Calculated properties

| formula | symmetry | system | theory | remark | result |
|---|---|---|---|---|---|
| clean α-Al2O3(0001) slab | - | Sn atom (bonded to 3 Cl, and to 2 O of the surface) of intact adsorbed SnCl4, coverage 0.73 per nm² | PBEsol ΔSCF on r²SCAN+rVV10 geometries | its lab check passed, but had no case like this; partly dissociated, with a bond stretched by over 18%; its calibration, in a metal, may not carry over; at best metastable, as a reacted form is lower; less sure, as electrons probably drifted into a level that the hole pulls down | binding energy Eb of the tin 3d5/2 level with respect to the vacuum level of the surface without adsorbates (calibrated to one measured line) 492.39 eV |
| Ta(NMe2)5 adsorbed on amorphous HfO2 with 6.7 F per nm² | - | coverage 0.84 per nm², intact | HSE06-D3//r²SCAN+rVV10 | not checked against measurements; one small patch, and a learned potential made the glass; the surface is metastable, as it has a lower form; a bond of the surface opens | E_ads (negative for stable adsorption) -1.94 eV |
| dried a-SiO2 slab with a free OH coverage of 1.4 nm⁻² and strained Si exposed at the surface | - | C atom (bonded to 2 H, O and C; one of 4 alike) of intact adsorbed Si(OEt)4, coverage 0.69 per nm² | PBEsol ΔSCF on r²SCAN+rVV10 geometries | its lab check passed, but had no case like this; one small patch, and a learned potential made the glass; the surface is metastable, as it has a lower form; at best metastable, as a reacted form is lower | binding energy Eb of the carbon 1s level with respect to the vacuum level of the surface without adsorbates (calibrated to one measured line) 292.30 eV |
| diamond-cubic germanium | Fd-3m, No. 227 | Au_{Ge} center, at the measured lattice, charge 0, spin 1/2, about Cs symmetry, nucleus: Ge with 4 Ge at 2.45 Å, 4.0 Å from the atom with the most spin, mean of 2 alike | PBEsol on HSE06 geometries | sensitive to the k-mesh | spin density integrated over the atom's Voronoi cell 0.031 electrons |
| elemental silicon | Fd-3m, No. 227 | vanadium replacing silicon at the Shockley partial of 90° character, Burgers vector 1/6⟨112⟩, line along ⟨110⟩, glide plane (111), core structure: glide set, with the single-period reconstruction, one defect per 15.4 Å of line | HSE06 on r²SCAN geometries | the same calculation in r2SCAN missed its lab check; the clean core has a lower form, which was corrected for | binding energy to the dislocation (positive = attractive) at a Fermi level 0.1 eV above the VBM 1.49 eV; binding energy to the dislocation (positive = attractive) at a Fermi level 0.98 eV above the VBM 1.13 eV |
| IrF6* dissociation to IrF5* + F* on Al/Ir(211) with 3.7 Al atoms/nm² | - | 1.09 nm² cell | rev-vdW-DF2 | this method missed its lab check on clean surfaces' barriers; the surface itself rearranges; the clean surface was searched harder than the layer; the clean surface's value is doubtful; it binds differently on the clean surface | transition-state energy relative to that on the clean surface, both referenced to the gas phase -2.57 eV |
| wurtzite aluminium nitride | - | Ca_{Al}-Y_{Al} complex, charge +1, spin 1, about Cs symmetry, nucleus: N with 3 Al at 1.90 to 1.95 Å and 1 Ca at 2.21 Å, with the most spin, mean of 2 alike | hybrid DFT (HSE06) | - | ¹⁴N A-tensor eigenvalue of smallest magnitude -5.83 MHz; ¹⁴N principal hyperfine coupling constant (middle by magnitude) -5.90 MHz; ¹⁴N HFC tensor principal value of greatest magnitude 47.7 MHz; part of the ¹⁴N hyperfine constant a_iso due to core-electron spin polarization -17.8 MHz |